Q: What does SCAN+rVV10 give for a (110) thin film of Ti5In4 (thickness ~7 Å, Sn replacing the outermost In atoms)?
A: The density of states within about 0.2 eV of the Fermi energy is 1.023 states/eV per atom.

Q: What does optB86b-vdW give for the (001) surface of AgIn4 (space group I4/m) (9.8 Å film) (remark: doubtful: the cells may differ in a second way, such as a distortion that only some of them made, so their differences needn't come from the stated change)?
A: The density of states within about 0.2 eV of the Fermi energy is 0.405 states/eV per atom.